{"compound": "tetragonal AgPbF4", "space_group": "I4/mcm", "method": "r2SCAN", "electron effective mass for density of states calculations [m₀]": 2.7, "CB effective density of states at 300 K [cm⁻³]": 1.1e+20, "energy offset of the next same-spin conduction band [eV]": 0.05, "hole effective mass [m₀]": 4.0, "hole density-of-states effective mass [m₀]": 6.0, "N_V (300 K) [cm⁻³]": 3.7e+20}
{"compound": "BaPd8P2", "space_group": "C2/m", "method": "r2SCAN", "5p orbital population per Ba atom (occupied states)": 5.9, "Ba 5p-band center vs. E_F (occupied states) [eV]": -13.13, "4d orbital population per Pd atom (occupied states)": 9.3, "Pd 4d-band center vs. E_F (occupied states) [eV]": -2.94, "3p orbital population per P atom (occupied states)": 3.5, "P 3p-band center vs. E_F (occupied states) [eV]": -4.97}
{"compound": "tetragonal LaMg2Ge2", "space_group": "P4/mmm", "method": "r2SCAN", "absorptive part ε_2 of the interband dielectric function averaged from 800 to 2500 nm": 20}
{"compound": "Pa2O2SeS2", "space_group": "R-3m", "method": "r2SCAN+rVV10 shifted to the HSE06 gap", "static index of refraction (electronic only)": 3.13, "electronic part of the relative permittivity (ε_el)": 9.77, "index of refraction at 589 nm": 3.72, "long-wavelength refractive-index anisotropy": 0.194, "birefringence (λ = 589 nm)": 0.286, "photon energy hν at the 1 per micron onset of direct absorption [eV]": 1.53}
{"compound": "tetragonal Mg3Pd12In", "space_group": "P4/mmm", "method": "r2SCAN", "absorptive part ε_2 of the interband dielectric function averaged from 800 to 2500 nm": 37}
{"compound": "tetragonal ZrIr4Zn2Ge", "space_group": "P4/mmm", "method": "r2SCAN", "remark": "metallic, and in good metals electrons carry most of the heat", "ratio of bulk to shear moduli (K/G)": 2.71, "compressional wave velocity [km s⁻¹]": 4.81, "shear sound velocity [km s⁻¹]": 2.39, "average sound velocity [km s⁻¹]": 2.68, "Debye temperature θ_D [K]": 326, "minimum lattice thermal conductivity [W/(m·K)]": 0.89}
{"compound": "orthorhombic La2Mg4RhPt", "space_group": "Amm2", "method": "r2SCAN", "stiffness matrix element C44 [GPa]": 16.9, "stiffness matrix element C55 [GPa]": 33.1, "stiffness matrix element C66 [GPa]": 50.1}
{"compound": "TiTa2Al", "space_group": "P4/mmm", "method": "r2SCAN", "intensity reflection coefficient at 450 nm [%]": 53, "intensity reflection coefficient at 550 nm [%]": 53, "intensity reflection coefficient at 633 nm [%]": 61, "intensity reflection coefficient at 650 nm [%]": 61}
{"compound": "CaGd2Po4", "space_group": "P2/m", "method": "r2SCAN+rVV10", "b-axis hole mass m_h,b [m₀]": 0.39, "a-axis hole effective mass [m₀]": 0.48, "hole effective mass perpendicular to the ab plane [m₀]": 0.85}
{"compound": "Zr5TaRu6", "space_group": "Immm", "method": "r2SCAN", "stiffness matrix element C44 [GPa]": 72.2, "stiffness matrix element C55 [GPa]": 115, "stiffness matrix element C66 [GPa]": 72.1}
{"compound": "ScVF7", "space_group": "Cmcm", "method": "r2SCAN+U", "average QTAIM atomic volume of Sc [Å3]": 8.2, "average QTAIM atomic volume of V [Å3]": 6.5, "average QTAIM atomic volume of F [Å3]": 13.8}
{"compound": "CaCd3Br8", "space_group": "R-3m", "method": "r2SCAN+SOC", "valence-band spin splitting [meV]": 0.00, "valence-band linear Rashba/Dresselhaus spin-splitting coefficient [eV Å]": 0.00, "magnitude of the conduction-band spin splitting [meV]": 0.00, "SOC-induced spin-splitting parameter α (conduction band) [eV Å]": 0.00}
{"compound": "MnHBr4", "space_group": "P-1", "method": "r2SCAN+U+rVV10 shifted to the HSE06 gap", "theoretical onset energy in excess of the band gap E_g [eV]": 0.20, "photon energy hν at the 10 per micron onset of direct absorption [eV]": 1.72, "coefficient of direct absorption for 589 nm light [per μm]": 16, "limiting efficiency of a 0.5-micrometre-thick solar cell based on the direct absorption spectrum [%]": 25.9}
{"compound": "Sc2ZrZn5", "space_group": "I4/mmm", "method": "r2SCAN", "absorptive part ε_2 of the interband dielectric function averaged from 800 to 2500 nm": 36}
{"compound": "hexagonal Cs2K3AuP2", "space_group": "P63/mmc", "method": "r2SCAN+rVV10", "V_zz at the Cs nucleus [×10²¹ V/m²]": -2.69, "EFG asymmetry parameter η at the Cs site": 0.00, "abs(C_Q) for Cs [MHz]": 0.223, "highest Cs NQR frequency [MHz]": 0.048, "V_zz at the P nucleus [×10²¹ V/m²]": 2.23, "EFG asymmetry parameter η at the P site": 0.00}
{"compound": "hexagonal Rb3TeSe", "space_group": "P-6", "method": "r2SCAN+rVV10", "electron effective mass for density of states calculations [m₀]": 3.1, "CB effective density of states at 300 K [cm⁻³]": 1.4e+20, "CB1–CB2 separation [eV]": 2.27, "hole effective mass [m₀]": 2.1, "hole density-of-states effective mass [m₀]": 7.1, "N_V (300 K) [cm⁻³]": 4.7e+20}
{"compound": "cubic Cs2PbPdCl6", "space_group": "Fm-3m", "method": "r2SCAN+rVV10", "5p orbital population per Cs atom (occupied states)": 6.0, "centre of gravity of the occupied Cs 5p states with respect to the top of the valence band [eV]": -7.65, "6s orbital population per Pb atom (occupied states)": 1.9, "centre of gravity of the occupied Pb 6s states with respect to the top of the valence band [eV]": -7.00, "6p orbital population per Pb atom (occupied states)": 1.4, "4d orbital population per Pd atom (occupied states)": 8.6}
{"compound": "tetragonal ordered Ta0.8Nb0.2Mo", "space_group": "P4/mmm", "method": "r2SCAN", "theoretical band gap in the presence of spin-orbit coupling [eV]": 0.00}
{"compound": "Y6In2BO", "space_group": "Fm-3m", "method": "r2SCAN", "ΔH_f [eV atom⁻¹]": -1.08}
{"compound": "monoclinic phosphorus(V) sulfide", "space_group": "C2/c", "method": "r2SCAN+rVV10 shifted to the HSE06 gap", "static index of refraction (electronic only)": 2.42, "electronic part of the relative permittivity (ε_el)": 5.87, "index of refraction at 589 nm": 2.60, "long-wavelength refractive-index anisotropy": 0.289, "birefringence (λ = 589 nm)": 0.334, "photon energy hν at the 1 per micron onset of direct absorption [eV]": 2.68}
{"compound": "lead chlorapatite (Pb5(PO4)3Cl)", "method": "r2SCAN", "effective hole mass parallel to the ab plane [m₀]": 1.6, "hole effective mass along c [m₀]": 1.2}
{"compound": "cubic LiMgPtAl", "space_group": "F-43m", "method": "r2SCAN", "partial DOS of Pt 5d states at E_F per eV and Pt atom": 0.21, "partial DOS of Al 3p states at E_F per eV and Al atom": 0.64}
{"compound": "monoclinic CuAmCl6", "space_group": "C2/m", "method": "r2SCAN+rVV10", "theoretical minimum direct band gap [eV]": 0.37, "theoretical band gap in the presence of spin-orbit coupling [eV]": 0.42}
{"compound": "monoclinic Lu2Sc3S6", "space_group": "C2/m", "method": "r2SCAN", "real part ε_1 of the complex permittivity for 633 nm light": -0.26, "imaginary relative permittivity (2nk) at 633 nm": 2.1}